Calculated properties

Within r2SCAN+rVV10, the neutral point defect Mg_Pd (next to 8 Mg and 6 Pd) in tetragonal Pd₄HfMg₃ (space group P4/mmm, no. 123) (periodic cell with 32 atoms) is found to have an electronic density of states near the Fermi level (within about 0.4 eV) of 0.435 states/eV per atom. monoclinic TlBeCl₃(110) surface (space group C2/m, no. 12) (13.5 Å thick layer) was studied in PBEsol, where its ionization potential (IP) equals 6.83 eV.